tin tantalum niobium oxide SnTaNbO₆ [#8], (010)-oriented surface, thickness t = 3.8 Å; DFT-HSE06; electron affinity χ 2.88 eV
ScHfZr2 [Pnma], (001) surface, 12.8 Å film; DFT-r2SCAN; average distance from each atom to its closest neighbor 3.096 angstrom; distance between the top and bottom atomic planes of the slab 11.22 angstrom; minimum distance between any two atoms 3.028 angstrom
InGa5Sb6 [P1], neutral Sb vacancy (site 2 of 6), 24-atom cell, from the pure elements; DFT-r2SCAN (remark: doubtful: this method may have relaxed the cell to another structure than the given one); formation energy E_f 2.58 eV
CaIr2SiGe [P4/nmm], (100) surface, 6.2 Å film; DFT-PBEsol; surface energy per unit area 1.50 J m⁻²
barium yttrium palladium antimonide Ba₂YPd₃Sb₄ [#21], Li_{Pd} defect (4-fold site), substituted fraction x = 1/9; DFT-r2SCAN; DOS within ~0.4 eV of EF 0.289 states/eV per atom
GaAl4P2As3 [I-4m2], neutral Ga-on-Al antisite (next to 2 As and 2 P), 50-atom cell; DFT-HSE06; calculated widest gap in the density of states around EF 2.135 eV; calculated HOMO-LUMO energy gap ΔEHL 2.135 eV
vanadium gold aluminum carbide V₄AuAlC₂ [#187], (11-20)-oriented surface, thickness t = 4.3 Å; DFT-r2SCAN; surface energy per unit area 2.57 J m⁻²
Ba₃Ga₂Al₃ intermetallic [#194], Cu_{Ga} defect, substituted fraction x = 1/8; DFT-PBEsol; energy of substitution 0.97 eV
Co2Ge [P4/nmm], (001) surface, 17.5 Å film; DFT-PBEsol; surface energy per unit area 1.34 J m⁻²
Mg2La3In4 [C2/m], (001) surface, 17.2 Å film; DFT (LDA); work function 3.52 eV
magnesium telluride MgTe [#136], (100)-oriented surface, thickness t = 15.5 Å; DFT-PBEsol; calculated band gap Eg 2.32 eV; vs observed: bulk MgTe (phase not stated): band gap 3.5 eV (approximate value)
rutile VO₂ [#136], Pb_{V} defect, substituted fraction x = 1/8; DFT-r2SCAN; DOS within ~0.4 eV of EF 0.349 states/eV per atom; spin polarisation in the vicinity of the Fermi level 98.33 %; total magnetic moment per cell 7 Bohr magnetons; maximum atom-resolved spin moment 1.076 Bohr magnetons
cesium sodium thallium fluoride Cs₂NaTlF₆ [#225], neutral Vac_{Na} defect, 40-site supercell; r2SCAN+D3(BJ)-ATM; total magnetic moment per cell 1 Bohr magnetons; maximum atom-resolved spin moment 0.101 Bohr magnetons
lanthanum nickel copper silicide LaNiCuSi₂ [#129]; DFT-PBEsol; C33 201.8 GPa; C44 95.30 GPa; νH 0.256; vL (polycrystal) 5.911 km/s; transverse elastic wave velocity in the polycrystal 3.384 km/s; Debye temperature from elastic wave velocities 443.3 K
MgCdSTe [#24], P_{S} defect, substituted fraction x = 1/8; DFT-r2SCAN; cell parameter a 6.089 angstrom; lattice parameter b 6.101 angstrom; lattice parameter c 12.45 angstrom; mean dopant-site bond length (CN = 4) 2.504 angstrom; change in average atomic volume 0.228 %
Sc₆Zr₂Ag intermetallic, film with its surfaces parallel to the (10-10) planes, thickness ≈ 15 Å, indices referred to the ordered cell, Hf substituted for the outermost Sc; DFT-HSE06; DOS within ~0.2 eV of EF 1.077 states/eV per atom